Ba4SbSe2 in I41/amd, 121Sb Mössbauer parameters by r2SCAN+rVV10 -> Sb Mössbauer isomer shift with respect to InSb 1.13 mm/s, electric quadrupole interaction parameter eQV_zz for antimony -0.95 mm/s, electric field gradient Vzz at Sb 2.18 ×10²¹ V/m², asymmetry parameter η of the Sb EFG tensor 0.00
TiGaSb in P4/nmm, 121Sb Mössbauer parameters by DFT (r2SCAN) -> Sb Mössbauer isomer shift with respect to InSb 0.03 mm/s, electric quadrupole interaction parameter eQV_zz for antimony -7.36 mm/s, electric field gradient Vzz at Sb 16.8 ×10²¹ V/m², asymmetry parameter η of the Sb EFG tensor 0.00
CrAm2SbO7 in Imma, 121Sb Mössbauer parameters by DFT (r2SCAN) -> Sb Mössbauer isomer shift with respect to InSb 7.60 mm/s, electric quadrupole interaction parameter eQV_zz for antimony -5.19 mm/s, electric field gradient Vzz at Sb 11.8 ×10²¹ V/m², asymmetry parameter η of the Sb EFG tensor 0.31
LiLaSbH in P4/nmm, 121Sb Mössbauer parameters by DFT (r2SCAN) -> Sb Mössbauer isomer shift with respect to InSb 1.52 mm/s, electric quadrupole interaction parameter eQV_zz for antimony -2.54 mm/s, electric field gradient Vzz at Sb 5.79 ×10²¹ V/m², asymmetry parameter η of the Sb EFG tensor 0.00
Ba2Pt2Sb in C2/c, 121Sb Mössbauer parameters by r2SCAN+rVV10 -> Sb Mössbauer isomer shift with respect to InSb 0.97 mm/s, electric quadrupole interaction parameter eQV_zz for antimony -7.50 mm/s, electric field gradient Vzz at Sb 17.1 ×10²¹ V/m², asymmetry parameter η of the Sb EFG tensor 0.60
Sn4SbAsTe2 in P2/m, 121Sb Mössbauer parameters by r2SCAN+rVV10 -> Sb Mössbauer isomer shift with respect to InSb -0.63 mm/s, electric quadrupole interaction parameter eQV_zz for antimony -1.04 mm/s, electric field gradient Vzz at Sb 2.38 ×10²¹ V/m², asymmetry parameter η of the Sb EFG tensor 0.42
Nb6GeSb in Pm-3, 121Sb Mössbauer parameters by DFT (r2SCAN) -> Sb Mössbauer isomer shift with respect to InSb 3.31 mm/s, electric quadrupole interaction parameter eQV_zz for antimony 0.00 mm/s
Ag3NiSb3S8 in R-3m, 121Sb Mössbauer spectrum by DFT (r2SCAN) -> Sb Mössbauer isomer shift with respect to InSb -5.79 mm/s, electric quadrupole interaction parameter eQV_zz for antimony -2.33 mm/s, electric field gradient Vzz at Sb 5.30 ×10²¹ V/m², asymmetry parameter η of the Sb EFG tensor 0.51
RbNiSbF6 in P3, 121Sb Mössbauer spectrum by DFT (r2SCAN) -> Sb Mössbauer isomer shift with respect to InSb -8.82 mm/s, electric quadrupole interaction parameter eQV_zz for antimony 7.93 mm/s, electric field gradient Vzz at Sb -18.1 ×10²¹ V/m², asymmetry parameter η of the Sb EFG tensor 0.00
Sr2MnSbSe5 in Cmc21, 121Sb Mössbauer parameters by r2SCAN+rVV10 -> Sb Mössbauer isomer shift with respect to InSb -6.68 mm/s, electric quadrupole interaction parameter eQV_zz for antimony 4.88 mm/s, electric field gradient Vzz at Sb -11.1 ×10²¹ V/m², asymmetry parameter η of the Sb EFG tensor 0.00
BaRh2BiSb in P21/m, 121Sb Mössbauer parameters by DFT (r2SCAN) -> Sb Mössbauer isomer shift with respect to InSb 1.51 mm/s, electric quadrupole interaction parameter eQV_zz for antimony -3.43 mm/s, electric field gradient Vzz at Sb 7.83 ×10²¹ V/m², asymmetry parameter η of the Sb EFG tensor 0.70
Rb2AgSbS4 in P21/c, 121Sb Mössbauer parameters by r2SCAN+rVV10 -> Sb Mössbauer isomer shift with respect to InSb 2.42 mm/s, electric quadrupole interaction parameter eQV_zz for antimony -1.44 mm/s, electric field gradient Vzz at Sb 3.28 ×10²¹ V/m², asymmetry parameter η of the Sb EFG tensor 0.70
Rb4K2SbAs in P-6m2, 121Sb Mössbauer parameters by r2SCAN+rVV10 -> Sb Mössbauer isomer shift with respect to InSb 0.98 mm/s, electric quadrupole interaction parameter eQV_zz for antimony -2.19 mm/s, electric field gradient Vzz at Sb 4.99 ×10²¹ V/m², asymmetry parameter η of the Sb EFG tensor 0.00
SrSbF5 in Pbcm, 121Sb Mössbauer spectrum by DFT (r2SCAN) -> Sb Mössbauer isomer shift with respect to InSb -6.27 mm/s, electric quadrupole interaction parameter eQV_zz for antimony 13.94 mm/s, electric field gradient Vzz at Sb -31.8 ×10²¹ V/m², asymmetry parameter η of the Sb EFG tensor 0.21
Y5PdSb2 in Pnma, 121Sb Mössbauer parameters by r2SCAN+rVV10 -> Sb Mössbauer isomer shift with respect to InSb 1.76 mm/s, electric quadrupole interaction parameter eQV_zz for antimony 2.49 mm/s, electric field gradient Vzz at Sb -5.67 ×10²¹ V/m², asymmetry parameter η of the Sb EFG tensor 0.86
double perovskite Sr2EuSbO6, 121Sb Mössbauer parameters by DFT (r2SCAN) -> Sb Mössbauer isomer shift with respect to InSb 8.17 mm/s, electric quadrupole interaction parameter eQV_zz for antimony 0.49 mm/s, electric field gradient Vzz at Sb 1.13 ×10²¹ V/m², asymmetry parameter η of the Sb EFG tensor 0.98
NiSbO2 in R-3m, 121Sb Mössbauer spectrum by DFT (r2SCAN) -> Sb Mössbauer isomer shift with respect to InSb -1.60 mm/s, asymmetry parameter η of the Sb EFG tensor 0.00
EuSbO2Br in Cmcm, 121Sb Mössbauer parameters by DFT (r2SCAN) -> Sb Mössbauer isomer shift with respect to InSb -3.67 mm/s, electric quadrupole interaction parameter eQV_zz for antimony 12.42 mm/s, electric field gradient Vzz at Sb -28.3 ×10²¹ V/m², asymmetry parameter η of the Sb EFG tensor 0.19
BaPd2BiSb in P21/m, 121Sb Mössbauer spectrum by r2SCAN+rVV10 -> Sb Mössbauer isomer shift with respect to InSb 1.12 mm/s, electric quadrupole interaction parameter eQV_zz for antimony -1.76 mm/s, electric field gradient Vzz at Sb 4.02 ×10²¹ V/m², asymmetry parameter η of the Sb EFG tensor 0.54
LaRhSb in Pnma, 121Sb Mössbauer parameters by DFT (r2SCAN) -> Sb Mössbauer isomer shift with respect to InSb 1.66 mm/s, electric quadrupole interaction parameter eQV_zz for antimony -2.81 mm/s, electric field gradient Vzz at Sb 6.42 ×10²¹ V/m², asymmetry parameter η of the Sb EFG tensor 0.16
Y2CSb in R-3m, 121Sb Mössbauer parameters by DFT (r2SCAN) -> Sb Mössbauer isomer shift with respect to InSb -0.35 mm/s, electric quadrupole interaction parameter eQV_zz for antimony 14.48 mm/s, electric field gradient Vzz at Sb -33.0 ×10²¹ V/m², asymmetry parameter η of the Sb EFG tensor 0.00
Rb4ScSbCl12 in P4/mmm, 121Sb Mössbauer parameters by r2SCAN+rVV10 -> Sb Mössbauer isomer shift with respect to InSb 4.52 mm/s, electric quadrupole interaction parameter eQV_zz for antimony 0.48 mm/s, electric field gradient Vzz at Sb -1.09 ×10²¹ V/m², asymmetry parameter η of the Sb EFG tensor 0.00
RhSbS4 in C2/m, 121Sb Mössbauer parameters by r2SCAN+rVV10 -> Sb Mössbauer isomer shift with respect to InSb 0.82 mm/s, electric quadrupole interaction parameter eQV_zz for antimony 4.14 mm/s, electric field gradient Vzz at Sb -9.43 ×10²¹ V/m², asymmetry parameter η of the Sb EFG tensor 0.36
CaNi4SbAs2 in P4/mmm, 121Sb Mössbauer parameters by DFT (r2SCAN) -> Sb Mössbauer isomer shift with respect to InSb 2.42 mm/s, electric quadrupole interaction parameter eQV_zz for antimony -2.96 mm/s, electric field gradient Vzz at Sb 6.76 ×10²¹ V/m², asymmetry parameter η of the Sb EFG tensor 0.00